DFT results

Ba2LaTaO6 (space group R-3, #148), substitutional copper impurity at the tantalum site, 1 out of 4
functional: DD-RSH-CAM
theoretical max. energy gap near E_F: 2.834 eV
theoretical E_LUMO − E_HOMO: 2.424 eV

SbSeCl (space group P21/m, #11), neutral selenium antisite on the antimony site, supercell size: 24 atoms
functional: HSE06+D3(BJ)
remark: doubtful
theoretical max. energy gap near E_F: 0.510 eV

cassiterite (SnO2), substitutional sodium impurity at the tin site, 25% Na doping
functional: TASK
theoretical max. energy gap near E_F: 2.366 eV
theoretical E_LUMO − E_HOMO: 0.000 eV
experiment: undoped SnO2 (rutile, P42/mnm): band gap 3.7 eV

MgVO3 (space group Cmcm, #63), substitutional iron impurity at the vanadium site, 1 out of 8
functional: DFT-r2SCAN
theoretical max. energy gap near E_F: 0.885 eV
theoretical E_LUMO − E_HOMO: 0.000 eV

Ca4LuB3O10 (space group Cm, #8), substitutional silicon impurity at the boron site (site 2 of 2), 1 out of 6
functional: DSH
theoretical max. energy gap near E_F: 4.434 eV
theoretical E_LUMO − E_HOMO: 3.242 eV
M_tot per cell: 1 Bohr magnetons
largest single-site spin moment (m_max): 0.108 Bohr magnetons

α-Zn3P2 (space group P42/nmc, #137)
functional: DFT-HSE06
theoretical max. energy gap near E_F: 1.164 eV
theoretical E_LUMO − E_HOMO: 1.164 eV
experiment: band gap 1.5 eV (tetragonal, direct)

CaNiF6 (space group R-3, #148), substitutional oxygen impurity at the fluorine site, 1 out of 24
functional: DFT-HSE06
theoretical max. energy gap near E_F: 3.131 eV
theoretical E_LUMO − E_HOMO: 3.131 eV
M_tot per cell: 1 Bohr magnetons
largest single-site spin moment (m_max): 0.933 Bohr magnetons

Rb3NiF7 (space group P4/mbm, #127)
functional: DFT-r2SCAN
remark: doubtful
theoretical max. energy gap near E_F: 1.333 eV
theoretical E_LUMO − E_HOMO: 1.333 eV